Calculated properties

Formula, System, Theory, Remark, Quadrupole coupling C_Q of ⁶⁷Zn [MHz]
"InGaZnO₄ (amorphous, quench rate = 3 K/ps)", "Zn atom (bonded to 4 O; to 5 O without the defect; 3.65 Å from the defect) at an O vacancy (charge +2; the missing O was bonded to 1 Ga and 2 Zn; nearest metals Ga at 2.0 Å, Zn at 2.1 Å, Zn at 2.7 Å, Ga at 3.1 Å and Ga at 3.1 Å)", HSE06 on r2SCAN geometries, such values missed their lab check; a learned potential made the glass; the structure isn't a minimum in HSE06; includes a lasting rearrangement of the glass, -11.2